Calculated properties

Formula & Symmetry & System & Method & Remark & Result \\
\hline
ScGaAl₂N₄ & #8 & -1.5% uniaxial strain along [010] & PET-MAD-S 1.6 (machine-learned potential) & - & average volume per atom 11.5 A^3/atom \\
HfZrMo₂N₄ & #25 & +2% biaxial strain in the (001) plane, other dimensions held & r2SCAN meta-GGA & - & density of states within about 0.2 eV of the Fermi energy 0.255 states/eV per atom; strain energy Es 18.78 meV per atom; average of the two in-plane principal stresses (tension taken as positive) 13.47 GPa \\
P₂TeO₈ & #12 & - & r2SCAN meta-GGA & doubtful: it includes the strain energy of another functional's geometry & energy relative to the Pnnm phase 18.26 meV per atom \\
MgSnO₃ & #155 & at 5 GPa & HSE06@PBE & - & calculated smallest valence-to-conduction band gap at the same k-point 4.349 eV \\
TiSSe & - & sheet & r2SCAN meta-GGA & - & CBM depth below vacuum 5.73 eV \\
ZrWMo₄N₆ & #156 & -1.2% uniaxial strain along [1-100] & PET-MAD-S 1.6 (machine-learned potential) & - & average volume per atom 10.3 A^3/atom \\
AgCrHfS₄ & #10 & +0.8% uniaxial strain along [100] & GGA-PBE & - & magnetic moment 0.43 μB per atom \\
YGa₂InN₄ & #119 & on the lattice of YSc2InN4 & GGA-PBEsol & - & mean nearest-neighbor separation 2.169 Å; average of the 6 shortest interatomic distances from the Ga site 2.254 Å \\